First-principles data

## clean Cu(111), ordered monolayer of the phosphonic acid C12H11O3P (R-PO(OH)2 → RPO3H* + ½ H2, R = biphenyl-4-yl), coverage 3.64 molecules nm⁻², 1 per surface cell
optB88-vdW on rev-vdW-DF2 geometries results
remark: not checked against measurements; noisy by about 0.05 eV
substrate work function before coating: 5.08 eV